With r²SCAN+rVV10, we obtain for the reaction Si-H + HBr → Si-Br + H2 of one molecule with one Si-H bond in a-SiCN:H (39 at.% H, Si36N22C28H54) (cleavage of one 1.5 Å bond chosen for a low-lying transition state, between an attacked Si bonded to 1 H, 2 N and 1 C and a leaving H bonded to 1 Si) (remark: not checked against measurements; the glass is a bond-switching model) an energy of the molecule beside the bond before it reacts (relative to the free gas and the empty glass) of -0.52 eV. Calculations on the reaction Si-O + H2 → Si-H + H-O of one molecule with one Si-O bond in amorphous porous organosilicate (SiCOH) with a 2:3 molar ratio of methyl groups to silicon (Si27C18O45H54 structural model) (one 1.64 Å bond screened for low saddle-point and product energies, nearest neighbours 3 O plus 1 C for the attacked Si and 2 Si for the leaving O, whose bond angle is 128°) with PBE0-D3(BJ) on r²SCAN+rVV10 geometries (remark: not checked against measurements; the glass is a bond-switching model) yield an energy of the molecule beside the bond before it reacts (relative to the free gas and the empty glass) of 0.06 eV.